* La6GaTe5 [P-3m1], (01-14) surface: the study of a molecule's splitting in DFT (r²SCAN, on a path from the gas that only a learned potential relaxed) (remark: on (01−14)) dissociative adsorption barrier of gas-phase H2 (r2SCAN) 0 eV
* Ti7Cd2Al2C4 [P-3m1], (0001) surface: DFT-r2SCAN (remark: on (0001), next to Cd) dissociative adsorption barrier of gas-phase H2 (r2SCAN) 1.09 eV, r2SCAN TS energy for H2 dissociation relative to the gas-phase molecule and clean surface 1.09 eV, DFT-r2SCAN energy of side-by-side H2 dissociation products 0.16 eV
* La2YAlBr3 [P4/mmm], (100) surface: DFT-r2SCAN (remark: on the LaYAlBr side of (100), nearest to Al and Y) dissociative adsorption barrier of gas-phase H2 (r2SCAN) 0.07 eV, r2SCAN H2* dissociation barrier 0.39 eV, r2SCAN TS energy for H2 dissociation relative to the gas-phase molecule and clean surface 0.07 eV
* Co2GaGe [P21], (100) surface: DFT-r2SCAN (remark: on (100), with the saddle 0.46 eV below the gas) dissociative adsorption barrier of gas-phase H2 (r2SCAN) 0 eV
* TlCu7Pd24S14 [Cm], (001) surface: DFT-r2SCAN (remark: on the TlPd2 side of (001), with the saddle 0.16 eV below the gas) dissociative adsorption barrier of gas-phase H2 (r2SCAN) 0 eV
* InTaSe2 [P-6m2], (0001) surface: DFT-r2SCAN (remark: on the In side of (0001), nearest to In) dissociative adsorption barrier of gas-phase H2 (r2SCAN) 1.38 eV, r2SCAN TS energy for H2 dissociation relative to the gas-phase molecule and clean surface 1.38 eV, DFT-r2SCAN energy of side-by-side H2 dissociation products 1.11 eV
* half-Heusler MgPdSb [F-43m], (110) surface: DFT-r2SCAN (remark: on (110), nearest to Pd) dissociative adsorption barrier of gas-phase H2 (r2SCAN) 0.14 eV, r2SCAN TS energy for H2 dissociation relative to the gas-phase molecule and clean surface 0.14 eV, DFT-r2SCAN energy of side-by-side H2 dissociation products -0.10 eV
* Zr6In2C3Bi4 [C2/m], (001) surface: DFT-r2SCAN (remark: on (001), next to Bi and In) dissociative adsorption barrier of gas-phase H2 (r2SCAN) 1.21 eV, r2SCAN TS energy for H2 dissociation relative to the gas-phase molecule and clean surface 1.21 eV, DFT-r2SCAN energy of side-by-side H2 dissociation products 1.03 eV
* Ti2Ga2N [P-3m1], (0001) surface: DFT-r2SCAN (remark: on (0001), next to Ga) dissociative adsorption barrier of gas-phase H2 (r2SCAN) 0.5 eV, r2SCAN TS energy for H2 dissociation relative to the gas-phase molecule and clean surface 0.50 eV, DFT-r2SCAN energy of side-by-side H2 dissociation products -0.71 eV
* In2Ta3S6 [P-62m], (0001) surface: DFT-r2SCAN (remark: on (0001), next to In and S) dissociative adsorption barrier of gas-phase H2 (r2SCAN) 2.02 eV, r2SCAN TS energy for H2 dissociation relative to the gas-phase molecule and clean surface 2.02 eV
* SrLa2Y5NiBi6S2 [R3m], (10-116) surface: the study of a molecule's splitting in DFT (r²SCAN, on a path from the gas that only a learned potential relaxed) (remark: on the Ni side of (1 0 −1 16)) dissociative adsorption barrier of gas-phase H2 (r2SCAN) 0 eV
* Na3Sr2TaO6 [Fddd], (103) surface: DFT-r2SCAN (remark: on (103)) dissociative adsorption barrier of gas-phase H2 (r2SCAN) 0 eV
* LiMgNiZn3 [C2], (001) surface: DFT-r2SCAN (remark: on (001), nearest to Ni) dissociative adsorption barrier of gas-phase H2 (r2SCAN) 0.35 eV
* wurtzite InSb [P63mc], (10-10) surface: DFT-r2SCAN (remark: on (10−10), next to In and Sb) dissociative adsorption barrier of gas-phase H2 (r2SCAN) 1.39 eV, DFT-r2SCAN energy of side-by-side H2 dissociation products 0.61 eV, r2SCAN TS energy for H2 dissociation relative to the gas-phase molecule and clean surface 1.39 eV
* Mg4MnO4N [I4/mmm], (001) surface: DFT-r2SCAN (remark: on the MnN side of (001), next to Mn and N) dissociative adsorption barrier of gas-phase H2 (r2SCAN) 0.75 eV, r2SCAN TS energy for H2 dissociation relative to the gas-phase molecule and clean surface 0.75 eV, DFT-r2SCAN energy of side-by-side H2 dissociation products -0.16 eV
* MoGaAl [I41/amd], (001) surface: DFT-r2SCAN (remark: on (001), with the saddle 0.59 eV below the gas) dissociative adsorption barrier of gas-phase H2 (r2SCAN) 0 eV